compound	case	theory	remark	thermochemical threshold E_th(0 K) [eV]
gas-phase dissociative ionization e⁻ + SiMe2(NC4H8) → SiMe(NC4H8)⁺ + CH3 + 2 e⁻	ligand: pyrrolidino	CCSD(T)//ωB97X-D3(BJ)	not checked against measurements	9.47
the gas-phase dissociative electron attachment e⁻ + TeH(OEt) → Te(OEt) + H⁻	-	r²SCAN-D4//ωB97X-D3(BJ)	not checked against measurements	1.88